Simulation summary

gas-phase reaction Ti(NEt2)4 → TiH(NEt2)3 + EtN=CHMe
functional: r2SCAN-D4//PBE0-D3(BJ)
remark: not checked against measurements
activation enthalpy at 298 K (one step): 181.2 kJ/mol

SiHBr₃(a) → SiHBr₂(a) + Br(a) on the Si-terminated (112) face of the tetragonal polymorph of MoSi₂
functional: r2SCAN+rVV10//rev-vdW-DF2
remark: the same calculation in rev-vdW-DF2 missed its lab check
activation barrier from the adsorbed reactant: 0.47 eV
energy of the transition state relative to the gas-phase reactant: -0.06 eV

germanium-I, sulfur–hydrogen complex (S_Ge–Hᵢ), at the measured lattice, charge +1, atom: S with 3 Ge at 2.39 Å, part of the defect
functional: r2SCAN ΔSCF
remark: such values missed their lab check, which had only other elements; one k-point can split like atoms by about 0.3 eV
core-level S 2p binding-energy shift (relative to S on Ge's site at charge 0): 0.21 eV
initial-state part of the S 2p shift (relative to S on Ge's site at charge 0): 0.14 eV
final-state (screening) part of the S 2p shift (relative to S on Ge's site at charge 0): 0.07 eV

wurtzite aluminum nitride, substitutional lead impurity at the aluminum site (Pb_Al), charge state +1, free-carrier scattering neglected, defect concentration 1 × 10²⁰ cm⁻³, directionally averaged
functional: PBEsol (partly with r2SCAN force constants) + T-matrix and Boltzmann transport
remark: the same calculation in r2SCAN missed its lab check on dopants that give free carriers; the defect's scattering is probably a little low; from a small supercell, whose images affect the defect strongly
reduction of the lattice thermal conductivity at 300 K: 66 %
added thermal resistivity at 300 K: 6.1 m K/kW